DFT results

Formula & Symmetry & Functional & Remark & Excess enthalpy over a mechanical mixture of C2221 In2Ga2AlSb5 and C2221 In2B2AlSb5 [meV atom⁻¹] \\
\hline
monoclinic In4GaB3Al2Sb10 & C2 & GGA-PBEsol & - & -15.88 \\
monoclinic In4Ga3BAl2Sb10 & C2 & GGA-PBEsol & - & 1.317 \\
monoclinic In2GaBAlSb5 & C2 & DFT-LDA & doubtful: it includes the strain energy of another functional's geometry & -9.365 \\